We ran DFT (LDA) on orthorhombic Hf<sub>3</sub>SnN [Cmcm] and found that its density is 13.19 g cm⁻³, its energy above the convex hull of competing phases is -13 meV atom⁻¹ and its density of states at the Fermi energy is 0.48 per eV per atom.
We ran DFT (r2SCAN) on tetragonal Sc<sub>5</sub>AsSe<sub>4</sub> [I4/m] and found that its density is 5.01 g cm⁻³, its energy above the convex hull of competing phases is 14 meV atom⁻¹, its cohesive energy of the solid is 5.11 eV atom⁻¹ and its density of states at the Fermi energy is 0.59 per eV per atom.
We ran r2SCAN+rVV10 on orthorhombic Ba<sub>2</sub>Nb<sub>2</sub>TeO<sub>10</sub> [Pbca] and found that its density is 5.58 g cm⁻³, its energy above the convex hull of competing phases is -35 meV atom⁻¹ and its cohesive energy of the solid is 6.00 eV atom⁻¹.
When CuMgInTe3 [Cm] is calculated with r2SCAN+rVV10, the density is 5.22 g cm⁻³, the energy above the convex hull of competing phases is 27 meV atom⁻¹ and the cohesive energy of the solid is 3.22 eV atom⁻¹.